{"compound": "Cs2Tl3I2Br3", "space_group": "C2/m", "method": "optB88-vdW", "remark": "doubtful: it includes the strain energy of another functional's geometry", "mixing enthalpy with respect to C2/m Cs2Tl3I5 and C2/m Cs2Tl3Br5 [meV/atom]": 8.231}